[r²SCAN] indium zinc oxide (amorphous, 5 In per 1 Zn), O atom (bonded to 4 In; 3.32 Å from the defect) at an O vacancy holding one H (charge -1; as H on metal; the missing O was bonded to 3 In; nearest metals In at 1.7 Å, In at 2.0 Å, In at 2.3 Å, In at 2.9 Å and Zn at 3.4 Å) (remark: such values missed their lab check; a learned potential made the glass; the structure isn't a minimum in HSE06; it may ionize in a larger cell; metals trap two of the electrons, and in HSE06 such forms are almost never as stable as charge +1): ¹⁷O quadrupole coupling C_Q (eQV_zz/h) = 2.81 MHz, asymmetry parameter η of the electric field gradient tensor = 0.61
[r²SCAN] indium gallium oxide (amorphous, 2 In per 1 Ga), Ga atom (bonded to 4 O; 3.65 Å from the defect) at an O vacancy (charge 0; the missing O was bonded to 3 In; nearest metals In at 1.7 Å, In at 2.0 Å, In at 2.2 Å, In at 3.2 Å and In at 3.3 Å) (remark: not checked against measurements; a learned potential made the glass; with the core hole its sign may differ): Ga 1s binding energy shift in the initial-state approximation, relative to the Ga mean in the pristine film = -0.19 eV, initial-state chemical shift of the Ga 1s XPS binding energy from the same atom's defect-free value = 0.05 eV
[optB88-vdW//rev-vdW-DF2] SiH3Cl* → SiH2Cl* + H* step on PtSi(011) with Si termination, axes b < a < c, and 17.7 Pt per nm² preadsorbed, 1.58 nm² cell (remark: not checked against measurements; an adsorbed state may be short-lived; it may split as it lands): reaction energy for separately adsorbed reactants and products = -1.17 eV
[r²SCAN] cubic osmium monosilicide (Pm-3m, No. 221), freestanding [100]-oriented nanowire, 1.15 nm in diameter,, 24 atoms per repeat, as Os12Si12 (remark: magnetic here, unlike the bulk, perhaps spuriously): average bond length change upon relaxation from the ideal cut = -1.2 %, largest center-to-center distance between atoms across the nanowire = 11.1 Å